InAs, film with its surfaces parallel to the (110) planes, thickness ≈ 11 Å, Sb substituted for the outermost As; DFT-HSE06; ionization potential 4.8 eV
PdPtS2, (100) film, about 9 Å thick ({101} on the underlying tetragonal axes); HSE06@PBE; ionization potential 6.2 eV
Y2La4O9(001) surface in C2/m, 8.8 Å thin film; DFT (LDA); ionization potential 5.3 eV
Sb2Te3, 2D sheet, biaxial strain ε∥ = -2%; PBEsol+D3(BJ) (remark: doubtful: the k-points may have missed a band edge, or a crossing of bands); ionization potential 5.0 eV
SnS(010) surface in Pnma, 8.0 Å thin film; DFT (LDA); ionization potential 5.3 eV [observed: SnS (Pnma): ionisation energy 4.71 eV (single crystal, 300 K, XPS)]
MgZnO2 in R-3m, (11-20) surface, 9.0 Å film; DFT-PBEsol; ionization potential 4.9 eV
GaTe, sheet; DFT (LDA); ionization potential 5.5 eV
theta-Al2O3(001) surface, 5.5 Å thin film; DFT (LDA); ionization potential 6.9 eV
ordered Ge0.5Si0.5C(11-20) surface in R3m, d_slab = 7.9 Å, hydrogen termination; BLYP+D3; ionization potential 4.6 eV
ZnHgSSe(11-20) surface in P3m1, 6.0 Å thin film; PW91; ionization potential 5.8 eV
ordered CdS0.6Se0.4(010) surface in Cm, 6.4 Å thin film; vdW-DF-cx; ionization potential 5.7 eV
ordered In0.75Ga0.25Te(100) surface in I-42m, 8.2 Å thin film; DFT-r2SCAN; ionization potential 5.0 eV